Computed values

antifluorite Na2Se; PET-OMAD-S (machine-learned potential); E_form: -1.0 eV/atom; vs experiment: formation enthalpy -337.7 kJ/mol (298.15 K)
alpha-quartz SiO2 (P3121), (0001) face, t_film = 5.5 Å; PBE; ionization potential (IP): 8.3 eV; vs experiment: SiO2 (amorphous): ionisation energy 9.4 eV
pyrite-type CdS2 (Pa-3), Br substituting for S, 1 in 16; r2SCAN; a-axis length: 6.391 Å; mean distance between the dopant and the closest atom: 2.778 Å; relative change in volume per atom: 1.996 %
MgZn2S2Se (P3m1), P replacing Se (PSe), biaxially strained by +1.5% in the ordered crystal's own (0001) plane, 1 out of 4; PW91 (remark: doubtful: the moment doesn't fit the electron count, so bands are partly filled on this k-mesh); total magnetic moment per cell: 0.549 μ_B; highest spin magnetic moment among all atomic sites: 0.097 μ_B
MgZn3Si4O12 (C2); PBEsol; volume: 14 A^3/atom
HfSeTe (P3m1), two-dimensional crystal, 3-layer-thick film; PBE+D3(BJ) (remark: doubtful); workfunction: 4.8 eV
ilmenite LiNbO3, (0001) face, t_film = 9.2 Å; MACE-MPA-0 (machine-learned potential); surface energy γ: 0.4 J/m^2
rock-salt TiN (Fm-3m), (110) surface, 7.4 Å film; PBE (remark: doubtful: it includes the strain energy of another functional's geometry); surface energy γ: 2.7 J/m^2
SnPt4Se10 (C2/m), two-dimensional crystal, 2-layer-thick film; PBE+D3(BJ); ionization potential (IP): 5.0 eV
Sc2O3 (R-3c), (10-11) surface, 6.6 Å film; rigid-ion Morse (force field) (remark: doubtful); surface energy γ: 2.0 J/m^2
BaCo2As2 (I4/mmm); PBE; magnetic moment per atom: 0.1 μB per atom
Zr4Al2CS (P-3m1), N substituting for C, 1 in 4; PET-OMAD-S (machine-learned potential); substitution energy E_sub: -2.2 eV
RuCo5 (C2/m), (100) face, t_film = 12.2 Å; PBEsol; average nearest-neighbor distance: 2.433 Å; slab thickness d between the centres of the outermost atoms: 10.18 Å; shortest interatomic contact: 2.399 Å
SnPb3 (P3m1); LDA; average DOS within approximately ±0.4 eV of the Fermi level: 0.286 states/eV per atom
In2AlSb3 (Cm), Ti substituting for In (site 4 of 4), 12.5% Ti; LDA; total magnetic moment per cell: 1 μ_B; highest spin magnetic moment among all atomic sites: 1.063 μ_B
Mg4ZnS5 (C2/m), (100) face, t_film = 21.2 Å; vdW-DF-cx; ionization potential (IP): 4.9 eV
Al4PAs2Sb (R3m), neutral As vacancy (site 2 of 2), 32-atom cell, from the pure elements; MS2 (remark: doubtful: it includes the strain energy of another functional's geometry); E_f: 4.1 eV
VFe (Pm-3m), (110) face, t_film = 8.0 Å; AM05; magnetic moment per atom: 0.0 μB per atom
HfGeSi2O8 (I-4m2); SevenNet-l3i5 (machine-learned potential); volume: 10 A^3/atom
PbBi2Sb2Te7 (P3m1); revPBE+D3(BJ); theoretical energy separation between the highest filled and lowest empty states: 0.188 eV
WGeSi (Cm); MACE-MPA-0 (machine-learned potential); Voigt–Reuss–Hill shear modulus: 159.6 GPa; Hill-averaged Young's modulus: 388.6 GPa; ν_H: 0.218; polycrystalline longitudinal elastic wave velocity v_l: 6.358 km s⁻¹; transverse sound velocity v_t of the polycrystalline aggregate: 3.820 km s⁻¹; Debye temperature from elastic wave velocities: 517.1 K
Ti4Fe5CoGa2 (Amm2); PBEsol (remark: doubtful); magnetic moment per atom: 0.6 μB per atom
SnGe3Si2N8 (Imm2), Al replacing Si (AlSi), 1-in-4 replacement; PBE+D3(BJ) (remark: doubtful); total magnetic moment per cell: 0.313 μ_B; highest spin magnetic moment among all atomic sites: 0.036 μ_B
BaTeO4 (I41/a); PBE (remark: doubtful); directional harmonic mean hole mass ⟨1/m_h*⟩⁻¹: 3.241 mₑ